hybrid DFT (HSE06) predicts that AlGa2LaMg (space group I-4m2) has a mean atomic volume of 21 Å³ per atom. r2SCAN+SOC gives Au3Ba2 (space group R-3m) a calculated band gap Eg of 0.0 eV. DFT (PBEsol) predicts that AgBa2O4Sc (space group P4/mmm) (remark: without LO-TO splitting) has a top zone-centre optical mode of 616 cm^-1. AFQMC predicts that As2Br2SSe (space group Pm) has a cohesive energy (E_coh) of 2.676 eV per atom.